Calculations on BeGaBO4 (I-4) (temperature: 300, mass of: Ga, mass: 12.0) with Boltzmann equation in r2SCAN, with Ga's mass set to 12 yield a share of κ<sub>lat</sub> due to interband phonon tunnelling at room temperature (r2SCAN, Boltzmann equation, mass substitution on one element) of 0.18 %, a Γ<sub>4ph</sub>/Γ<sub>total</sub> of heat-carrying phonons at room temperature (r2SCAN, BTE, mass of one element changed) of 1.8 %, a mean free path Λ<sub>50</sub> at which the normalized cumulative κ<sub>lat</sub> reaches 0.5 (r²SCAN BTE, one element's mass modified, T = 300 K) of 134.9 nm, a lattice thermal conductivity along the a axis at room temperature from the Boltzmann transport equation in r2SCAN with the atomic mass of one element changed of 83.70 W m⁻¹ K⁻¹, a b-direction κ<sub>ph</sub> at room temperature from the Peierls–Boltzmann equation at the r²SCAN level, with one element assigned a different atomic mass of 83.70 W m⁻¹ K⁻¹ and a c-axis lattice thermal conductivity at room temperature from the Boltzmann transport equation in r2SCAN with the atomic mass of one element altered of 81.86 W m⁻¹ K⁻¹.
Calculations on ScCu<sub>2</sub>LuS<sub>4</sub> (P3m1, no. 156) (temperature: 300) with r²SCAN yield a largest principal value of the r2SCAN BTE lattice thermal conductivity tensor at room temperature of 4.97 W m⁻¹ K⁻¹, an average lattice thermal conductivity κ<sub>L</sub> at room temperature without isotope scattering (Boltzmann transport equation, r2SCAN) of 4.29 W m⁻¹ K⁻¹, a relative weight of four-phonon processes in the scattering of heat-conducting phonons at room temperature (r2SCAN Boltzmann transport) of 11.8 %, a phonon mean free path at which the normalized cumulative κ<sub>L</sub> reaches 0.5 (BTE with r2SCAN, T = 300 K) of 72.9 nm, an aa component of the lattice thermal conductivity tensor at room temperature (BTE with r2SCAN force constants) of 4.97 W m⁻¹ K⁻¹ and a BTE-calculated b-direction phonon thermal conductivity κ<sub>ph</sub> at room temperature in r2SCAN of 4.97 W m⁻¹ K⁻¹.
Calculations on ZnMg<sub>5</sub>Sb<sub>3</sub>As (P3m1, no. 156) (temperature: 300) with Boltzmann equation in PET-MAD, on a structure that the potential relaxed and DFT didn't yield a relative coherence contribution to the lattice thermal conductivity at room temperature (BTE, machine-learned potential) of 32.77 %, a fractional four-phonon scattering rate Γ<sub>4</sub>/Γ<sub>tot</sub> of heat-carrying phonons at room temperature from the Boltzmann transport equation (BTE) using an ML interatomic potential of 12.4 %, a phonon mean free path at 50% cumulative lattice thermal conductivity at room temperature (BTE, machine-learning potential) of 3.9 nm, a κ<sub>L</sub> along a at room temperature (MLIP, BTE) of 0.71 W m⁻¹ K⁻¹, a MLIP-BTE κ<sub>l</sub> ∥ b at room temperature of 0.71 W m⁻¹ K⁻¹ and a κ<sub>L</sub> along c at room temperature (MLIP-BTE) of 0.67 W m⁻¹ K⁻¹.
With r²SCAN, we obtain for Rb<sub>2</sub>Fr<sub>2</sub>Se (R-3m, no. 166) a density of 3.17 g cm⁻³.
Calculations on AgMgGaSe3 (Cm) with strained cells' stresses (r2SCAN+rVV10) yield an AMSET input longitudinal modulus of 76 GPa.
With PBEsol, we obtain for Pd<sub>2</sub>BaGe<sub>2</sub> (I4/mmm, no. 139) a V/N of 21 Å³/atom.
With phonons at Γ and the response to a field (r2SCAN), we obtain for Ag<sub>3</sub>CsS<sub>2</sub> (P-3m1, no. 164) (temperature: 900, bands: hse06, carriers: holes, doping: 19) a static dielectric constant ε<sub>s</sub> (AMSET input) of 6.5 and an effective polar phonon energy of 10 meV.
Calculations on a Zn<sub>2</sub>Pd<sub>4</sub>As(1 1 3) slab (P4/mmm, no. 123) with r²SCAN yield an E<sub>surf</sub> of 1.1 J/m².
Calculations on HfN<sub>2</sub> (Pa-3, no. 205) with HSE06 yield a calculated energy gap of 2.4 eV.
With r²SCAN, we obtain for a Re<sub>2</sub>CrCa<sub>2</sub>O<sub>12</sub>(1 0 1) slab (P2<sub>1</sub>, no. 4) (without spin polarization) an E<sub>surf</sub> of 0.3 J/m².
Calculations on HgSe (Pnma, no. 62) with r2SCAN+rVV10 yield a density of 8.60 g cm⁻³, a signed distance to the hull of all other phases (positive above) of 38 meV/atom and a crystal binding energy relative to isolated atoms of 1.94 eV atom⁻¹. In experiments on HgSe (F-43m), the cohesive energy is 344 kJ/mol, or 1.78 eV per atom (heats of formation). In experiments on HgSe (cubic, F-43m), the density is 8.21 g/cm³ (298 K).
With r2SCAN+rVV10, we obtain for SrSc2Se4 (P2/m) a largest principal value of the r2SCAN BTE lattice thermal conductivity tensor at room temperature of 5.64 W m⁻¹ K⁻¹.